First-principles data

* Ti(OiPr)4 adsorbed on Ru(0001), with a full layer of H in fcc hollows, coverage 0.63 per nm², intact: r2SCAN+rVV10 (remark: not checked against measurements) adsorption energy (negative if bound) -1.21 eV
* atomic F on bare m-HfO2 (-111), θ = 0.76 nm⁻²: r2SCAN+rVV10 (remark: not checked against measurements) adsorption energy (negative if bound) -3.22 eV, energy of adsorption from half an isolated F2 molecule -2.35 eV